compound & symmetry & functional & result \\
\hline
ScZr2 & C2/m & DFT-r2SCAN & NN Sc–Sc separation 3.10 Å; NN Zr–Zr separation 3.16 Å \\
MgNb2Ir3Sb3 & Cc & DFT-r2SCAN & minimum Nb–Ir interatomic distance 2.59 Å; minimum Ir–Sb interatomic distance 2.64 Å; minimum Mg–Ir interatomic distance 2.77 Å \\
Na2MnU2(C2O4)6·4H2O & P-1 & r2SCAN+U & minimum H–O interatomic distance 0.97 Å; minimum C–O interatomic distance 1.23 Å; minimum Mn–O interatomic distance 2.16 Å; minimum Na–O interatomic distance 2.32 Å; minimum U–O interatomic distance 2.36 Å \\
Tl4SrCl6 & R-3c & r2SCAN+rVV10 & minimum Sr–Cl interatomic distance 2.85 Å; minimum Tl–Cl interatomic distance 3.18 Å \\
LiSr2(CN2)I3 & Fd-3m & DFT-r2SCAN & minimum C–N interatomic distance 1.23 Å; minimum Sr–N interatomic distance 2.63 Å; minimum Li–I interatomic distance 2.93 Å \\
Ni3Pt4 & R3 & DFT-r2SCAN & minimum Ni–Pt interatomic distance 2.61 Å \\
FrN4 & P6/mmm & r2SCAN+rVV10 & NN N–N separation 1.13 Å; minimum Fr–N interatomic distance 3.42 Å \\
EuY2UN4 & P2_1/m & DFT-r2SCAN & minimum U–N interatomic distance 2.23 Å; minimum Y–N interatomic distance 2.45 Å; minimum Eu–N interatomic distance 2.47 Å \\